| crystal | symmetry | system | measured | method | remark | result |
|---|---|---|---|---|---|---|
| rhombohedral BaB2O4(11-20) with a rhombohedral Sb2TeSe2(0001) overlayer | - | - | - | r²SCAN+rVV10 | - | interface dipole 0.66 eV |
| lanthanum yttrium antimonide (LaY2Sb2) | P4/mbm | - | - | r²SCAN+rVV10 | - | electrons per atom (filled shells, La 5d) 2.4; band centre from the Fermi level (filled shells, La 5d) -1.77 eV; electrons per atom (filled shells, La 4f) 0.1; band centre from the Fermi level (filled shells, La 4f) -1.63 eV; electrons per atom (filled shells, Y 4d) 2.0; band centre from the Fermi level (filled shells, Y 4d) -2.21 eV |
| Hf2ZrIr2CuAl3 | Amm2 | - | - | DFT-r2SCAN | - | field gradient Vzz (Ir) 42.7 ×10²¹ V/m²; field gradient's asymmetry (Ir) 0.03; quadrupole coupling size (Ir) 843 MHz; highest NQR line (Ir) 422 MHz |
| Sr2Pd4PtSn3 | P-4m2 | - | - | DFT-r2SCAN | - | field gradient Vzz (Pt) -1.64 ×10²¹ V/m²; field gradient's asymmetry (Pt) 0.00 |
| cerium plutonium sulfide (Ce2PuS6) | Immm | - | - | DFT-r2SCAN | - | calculated band gap with spin-orbit coupling 0.66 eV |
| Ni9Cu2Zn intermetallic | P4/mmm | - | - | r²SCAN + SOC | - | magnetic anisotropy constant 0.013 MJ/m³; magnetic anisotropy energy 0.0012 meV per magnetic atom |
| Ti5RuZn4 intermetallic | P4/mmm | - | - | DFT-r2SCAN | - | elastic constant (C33) 156 GPa |
| MgCoPd6 intermetallic | P4/mmm | - | - | r²SCAN + SOC | - | magnetic anisotropy constant 0.57 MJ/m³; magnetic anisotropy energy 0.42 meV per magnetic atom; magnetic anisotropy field 4.4 T; magnetic hardness parameter 2.57; bound on the energy product 22 kJ/m³ |
| lithium titanium telluride (LiTiTe2) | P-3m1 | - | - | r²SCAN + SOC | - | orbital moments (spins along c, Ti) -0.036 μB; orbital moments (spins along c, Te) 0.015 μB; orbital moments (spins along a, Te) 0.010 μB |
| Al(111) bonded to bixbyite-structured In2O3(110) | - | - | - | r²SCAN+rVV10 | this method failed its lab check | contact angle 54 degrees |
| gold tin telluride (AuSnTe4) | P2/m | recoil-free γ-ray resonance absorption by gold-197 | - | r²SCAN+rVV10 | - | quadrupole splitting (Au) 2.34 mm/s; field gradient Vzz (Au) 21.2 ×10²¹ V/m²; field gradient's asymmetry (Au) 0.49 |
| barium scandium gallium sulfide (Ba2ScGaS5) | Cmc21 | - | - | r²SCAN+rVV10 | - | rms displacement along one axis at 298 K (Ba) 0.100 Å; rms displacement along one axis at 298 K (Sc) 0.092 Å; rms displacement along one axis at 298 K (Ga) 0.098 Å; rms displacement along one axis at 298 K (S) 0.098 Å |
| Sr4SbAsO | I4mm | Se_As center, optimal growth conditions for forming the defect | - | r²SCAN+rVV10 with HSE06 band edges | further charges may be stable | formation energy with Fermi level in mid gap -0.19 eV |
| a-Zn20Sn20O60 (at.%) | - | V_O center, average over sites | - | DFT-r2SCAN | the same calculation in HSE06 failed its lab check; a learned potential made the glass; only 1 of 6 sites gave a value | transition level above valence band (0/-1) 2.59 eV |
| CaS3O10 | P21/c | electron transport | - | r²SCAN + SOC | - | Seebeck coefficient at 600 K (doping 1e+21 per cm³) -44 μV/K |
| a-Al0.9Si0.1O1.55/GaN insulator-semiconductor interface | - | - | - | DFT-r2SCAN | a learned potential made the glass | insulator density 2.859 g/cm³; insulator's optical permittivity 2.587 |
| bilayer with MoxW1−xTe2 (x = 0.75) on top of PbI2 | - | - | - | HSE06 with a spin-orbit shift | - | calculated lower sheet's gap 2.450 eV; calculated upper sheet's gap 1.328 eV |
| Ge3As2Se6 | R-3m | electron transport | - | r²SCAN + SOC | The undoped crystal's own electrons and holes change the coefficient by 10 μV/K or more up to 10¹⁹ per cm³ at 600 K and up to 10²⁰ at 900 K, and the second set's often at heavier doping and lower temperature too. Those values, of which some even have their sign reversed, hang on the gap, and on giving electrons and holes the same relaxation time. r2SCAN usually makes a gap too narrow. HSE06 gives these bands a gap of 0.54 eV | highest power factor over relaxation time (300 K) 14 ×10¹⁰ W/(m K² s); highest power factor over relaxation time (600 K) 45 ×10¹⁰ W/(m K² s); highest power factor over relaxation time (900 K) 75 ×10¹⁰ W/(m K² s) |
| mercury manganese fluoride (HgMnF6) | R-3 | - | - | r²SCAN+U | - | field gradient Vzz (Hg) -1.32 ×10²¹ V/m²; field gradient's asymmetry (Hg) 0.00; quadrupole coupling size (Hg) 12.4 MHz; highest NQR line (Hg) 6.18 MHz; field gradient Vzz (Mn) -0.188 ×10²¹ V/m² |
| La2IrSn2 intermetallic | C2/m | - | - | DFT-r2SCAN | - | field gradient Vzz (Ir) 31.8 ×10²¹ V/m²; field gradient's asymmetry (Ir) 0.41; quadrupole coupling size (Ir) 628 MHz; highest NQR line (Ir) 323 MHz |
| BaSrAu intermetallic | C2/m | - | - | r²SCAN+rVV10 | - | states at Fermi level 0.54 per eV per atom; unenhanced Sommerfeld coefficient 3.84 mJ/(mol K²) |
| Ti2Mn2IrPtAl2 | P-4m2 | - | - | DFT-r2SCAN | - | quadrupole coupling size (Ir) 55.4 MHz; highest NQR line (Ir) 27.7 MHz; field gradient Vzz (Pt) 2.87 ×10²¹ V/m²; field gradient's asymmetry (Pt) 0.00 |
| Ba2Ir3AuSn4 intermetallic | P-4m2 | - | - | DFT-r2SCAN | - | field gradient Vzz (Au) 15.2 ×10²¹ V/m²; field gradient's asymmetry (Au) 0.00 |
| amorphous Ga12Te88 | - | - | - | DFT-r2SCAN | - | static dielectric constant 30.435 |
| calcium indium arsenide (Ca3In2As4) | Pnnm | Gd_Ca center, 2a (0, 0, 0), allowed μi giving the lowest defect ΔHf | - | r²SCAN+rVV10 with HSE06 band edges | - | formation energy with Fermi level in mid gap 0.60 eV |
| Co2Ni3Ir intermetallic | C2/m | - | - | r²SCAN + SOC | - | orbital moments (spins along [103], Ir) 0.093 μB; orbital moments (spins along [4 0 −1], Ir) 0.096 μB |
| wakefieldite (yttrium vanadate) | - | geometry: r2SCAN | band gap = 3.8 eV | G0W0@HSE06 | - | calculated least direct gap 5.30 eV |
| La2PdPtAu intermetallic | P21/m | recoil-free γ-ray resonance absorption by gold-197 | - | DFT-r2SCAN | - | quadrupole splitting (Au) -2.46 mm/s; field gradient Vzz (Au) -22.5 ×10²¹ V/m²; field gradient's asymmetry (Au) 0.44 |
| β-manganese(IV) oxide | - | for T = 300 K | MnO2 (phase not stated): thermal conductivity = 7.234 W/(m K) (298 K) | r²SCAN+U | - | lattice thermal conductivity 63 W/(m K); isotopically pure lattice thermal conductivity 63 W/(m K) |
| chromium tantalum oxide (Cr2Ta2O11) | R-3m | V_O center, Wyckoff position 18h (0.16, 0.84, 0.6) | - | DFT-HSE06 | further charges may be stable | transition level above valence band (+2/+1) 1.74 eV; transition level below conduction band (+2/+1) 1.43 eV |
| WMo2Se4S2 | P3m1 | electron transport | - | r²SCAN + SOC | The undoped crystal's own electrons and holes change the coefficient by 10 μV/K or more up to 10¹⁸ per cm³ at 900 K, and the second set's often at heavier doping and lower temperature too. Those values hang on the gap, and on giving electrons and holes the same relaxation time. r2SCAN usually makes a gap too narrow. HSE06 gives these bands a gap of 1.13 eV | highest power factor over relaxation time (300 K) 7.0 ×10¹⁰ W/(m K² s); highest power factor over relaxation time (600 K) 20 ×10¹⁰ W/(m K² s); highest power factor over relaxation time (900 K) 35 ×10¹⁰ W/(m K² s) |
| Sr3MgOs2O9 | P-3m1 | - | - | r²SCAN + SOC | - | magnetic anisotropy constant 0.91 MJ/m³; magnetic anisotropy energy 0.53 meV per magnetic atom |